| crystal | space group | case | functional | remark | surface energy per unit area [J/m²] |
|---|---|---|---|---|---|
| YPd2Si | Pnma | (201) surface | DFT (r2SCAN) | - | 1.45 |
| ZrIr | Pm-3m | (221) surface | DFT (r2SCAN) | - | 1.52 |
| LiScSb | F-43m | (311) surface, another cut | DFT (r2SCAN) | - | 0.20 |
| (221)-oriented BaRh surface | #221 | - | DFT (PBE) | - | 0.08 |
| BaLa2PdO5 | P4/mbm | (101) surface | DFT (r2SCAN) | - | 1.14 |
| (110)-oriented YScPd2 surface | #225 | - | r²SCAN+rVV10 | - | 1.32 |
| (10-11)-oriented PdWS2 surface | #186 | - | r²SCAN+rVV10 | perhaps lowered by a distortion | 1.24 |
| (31-1)-oriented Ba2Pd2Zn surface | #15 | - | DFT (r2SCAN) | - | 0.52 |
| (111)-oriented Pd8P surface | #139 | - | DFT (r2SCAN) | perhaps lowered by a distortion | 1.17 |
| DyNiIn | P-62m | (11-20) surface, no spin | DFT (r2SCAN) | - | 1.37 |
| (110)-oriented Sr3Y5Pt8 surface | #221 | - | DFT (r2SCAN) | - | 0.89 |
| (001)-oriented HfAu2 surface | #139 | - | r²SCAN+rVV10 | - | 2.01 |
| (150)-oriented CaAg surface | #63 | - | DFT (r2SCAN) | - | 0.67 |
| (0001)-oriented KSb4O6I surface | #191 | - | r²SCAN+rVV10 | - | 0.24 |
| (100)-oriented Cs3LuAs2 surface | #72 | - | r²SCAN+rVV10 | - | 0.22 |
| (0001)-oriented RbBeAs surface | #194 | - | r²SCAN+rVV10 | may be polar | 1.09 |